With r2SCAN, we obtain for the 121Sb nuclear gamma resonance (NGR) spectrum of Fe$_3$O$_{16}$P$_4$Sb [Pm, no. 6] an isomer shift against InSb (Sb) of -5.87 mm/s, a quadrupole coupling (Sb) of -2.49 mm/s, a field gradient Vzz (Sb) of 5.68 ×10²¹ V/m² and a field gradient's asymmetry (Sb) of 0.07.